Computed values

## wurtzite AlN, substitutional Ge impurity at the Al site adjacent to a substitutional Mg impurity at the Al site (Ge_{Al}–Mg_{Al}), charge +1, spin 1/2, about Cs symmetry, nucleus: Al with 4 N at 1.87 to 1.91 Å, 1.91 Å from the atom with the most spin
PBEsol on HSE06 geometries results
remark: the isotropic part lacks core polarization
isotropic ²⁷Al HFCC: -15.3 MHz
b(²⁷Al) = (A_∥ − A_iso)/2: 0.63 MHz